DFT results

vdW-DF2 run on GaMg2 (P-62m), (10-10)-oriented surface, 9.4-Å-thick slab (remark: doubtful: it includes the strain energy of another functional's geometry) finished: surface energy = 0.47 J/m2
PBEsol run on D03 WTa3 (Fm-3m), (110)-oriented surface, 9.2-Å-thick slab finished: surface energy = 2.78 J/m2
MACE-MPA-0 (machine-learned potential) run on CaAu2AgAl2 (P-3m1), (11-20) surface, 4.4 Å film finished: surface energy = 0.84 J/m2
r²SCAN run on In2SrP2 (R-3m), (11-20)-oriented surface, 4.1-Å-thick slab finished: surface energy = 0.65 J/m2
PBEsol run on MgH2OCl2 (Pnma), (001)-oriented surface, 16.9-Å-thick slab finished: surface energy = 0.91 J/m2
PBEsol+D3(BJ) run on Au2InSb (R-3m), (11-20)-oriented surface, 10.4-Å-thick slab (remark: doubtful: it includes the strain energy of another functional's geometry) finished: surface energy = 1.17 J/m2
r²SCAN+D3(BJ)+SOC run on In2ZnLa3 (P-3m1), (10-10)-oriented surface, 4.7-Å-thick slab (remark: doubtful: it includes the strain energy of another functional's geometry) finished: surface energy = 1.00 J/m2
LDA run on lanthanum monoantimonide (P4/mmm), (110)-oriented surface, 17.5-Å-thick slab (remark: doubtful: it includes the strain energy of another functional's geometry) finished: surface energy = 0.86 J/m2